We ran r2SCAN+U on vanadium antimonate [I41md, #109] and found that its ρ is 5.94 g/cm3 and its E_hull (compound itself excluded from the hull) is -18 meV per atom. In experiments on VSbO4 (P42/mnm), the density is 5980 kg/m³.
We ran r2SCAN+rVV10 on SnGa2CdP4 [I-4, #82] and found that its ρ is 4.57 g/cm3, its E_hull (compound itself excluded from the hull) is 20 meV per atom and its cohesion energy is 3.45 eV per atom.
When ScBeCH [R-3m, #166] is calculated with rev-vdW-DF2, the ρ is 3.06 g/cm3, the E_hull (compound itself excluded from the hull) is -4 meV per atom and the density of states at the Fermi level is 0.10 per eV per atom.
We ran r2SCAN+rVV10 on Ag3GeS4 [I-42m] and found that its ρ is 4.95 g/cm3, its E_hull (compound itself excluded from the hull) is 43 meV per atom, its cohesion energy is 3.44 eV per atom and its density of states at the Fermi level is 0.92 per eV per atom.
When TaSb [P-6m2, #187] is calculated with r2SCAN, the ρ is 11.96 g/cm3, the cohesion energy is 5.23 eV per atom and the density of states at the Fermi level is 0.151 per eV per atom.
When K6NaCaScC6N12 [P2/m, #10] is calculated with r2SCAN, the ρ is 2.33 g/cm3, the E_hull (compound itself excluded from the hull) is -5 meV per atom and the cohesion energy is 5.03 eV per atom.
We ran r2SCAN+rVV10 on IrSiSe3 [P-31m, #162] and found that its ρ is 6.89 g/cm3, its E_hull (compound itself excluded from the hull) is 137 meV per atom and its cohesion energy is 4.48 eV per atom.
When ZrPb6O8 [P21/c, #14] is calculated with SCAN, the ρ is 8.31 g/cm3.
When NaBiS2 [C2/c] is calculated with r2SCAN, the ρ is 5.09 g/cm3, the E_hull (compound itself excluded from the hull) is 18 meV per atom and the cohesion energy is 3.18 eV per atom.
We ran r2SCAN on GaZn2Ta3C [Fd-3m, #227] and found that its ρ is 12.63 g/cm3, its E_hull (compound itself excluded from the hull) is 3 meV per atom, its cohesion energy is 5.73 eV per atom and its density of states at the Fermi level is 0.32 per eV per atom.
We ran r2SCAN+rVV10 on BeHg4Se5 [I-4, #82] and found that its ρ is 7.70 g/cm3, its E_hull (compound itself excluded from the hull) is 35 meV per atom and its cohesion energy is 2.38 eV per atom.
We ran r2SCAN+rVV10 on CdRbCsSiSe4 [I222, #23] and found that its ρ is 4.66 g/cm3, its E_hull (compound itself excluded from the hull) is 21 meV per atom and its cohesion energy is 3.36 eV per atom.
When NdBN3H3 [P63/m] is calculated with r2SCAN+rVV10, the ρ is 3.90 g/cm3 and the E_hull (compound itself excluded from the hull) is 36 meV per atom.
When Ta2Ni4O9 [P-3c1, #165] is calculated with r2SCAN+U, the ρ is 7.73 g/cm3 and the E_hull (compound itself excluded from the hull) is 17 meV per atom.
We ran r2SCAN+rVV10 on Ru3Ti3As2P [P-62m, #189] and found that its ρ is 8.09 g/cm3, its E_hull (compound itself excluded from the hull) is 5 meV per atom, its cohesion energy is 5.86 eV per atom and its density of states at the Fermi level is 0.81 per eV per atom.
We ran r2SCAN on ordered Mg0.5Zn0.5O [P3m1, #156] and found that its ρ is 4.28 g/cm3, its E_hull (compound itself excluded from the hull) is 56 meV per atom and its cohesion energy is 4.46 eV per atom.
When GaNbSi [Cmcm, #63] is calculated with r2SCAN+D4, the ρ is 6.92 g/cm3, the E_hull (compound itself excluded from the hull) is -2 meV per atom and the density of states at the Fermi level is 0.22 per eV per atom.
We ran PBEsol on Zn2Hf [P63/mmc, #194] and found that its ρ is 10.86 g/cm3 and its density of states at the Fermi level is 0.95 per eV per atom.
When SnTiRu2 [I4/mmm, #139] is calculated with r2SCAN+rVV10, the ρ is 10.09 g/cm3, the E_hull (compound itself excluded from the hull) is 43 meV per atom and the cohesion energy is 6.07 eV per atom.
When MgAl2Te4 [P-42m] is calculated with r2SCAN+rVV10, the ρ is 4.36 g/cm3, the E_hull (compound itself excluded from the hull) is 17 meV per atom and the cohesion energy is 3.43 eV per atom.
We ran r2SCAN+rVV10 on Cu3VSeS3 [Cmc21] and found that its ρ is 4.43 g/cm3, its E_hull (compound itself excluded from the hull) is -1 meV per atom and its cohesion energy is 4.32 eV per atom.
When Pt6AlSn [Fm-3m] is calculated with r2SCAN, the ρ is 17.60 g/cm3, the E_hull (compound itself excluded from the hull) is 23 meV per atom, the cohesion energy is 5.64 eV per atom and the density of states at the Fermi level is 0.50 per eV per atom.
We ran r2SCAN on B4As3P [P-43m] and found that its ρ is 4.72 g/cm3, its E_hull (compound itself excluded from the hull) is 32 meV per atom and its cohesion energy is 4.78 eV per atom.
When HfVO3 [R-3] is calculated with r2SCAN+U, the ρ is 7.78 g/cm3 and the E_hull (compound itself excluded from the hull) is 61 meV per atom.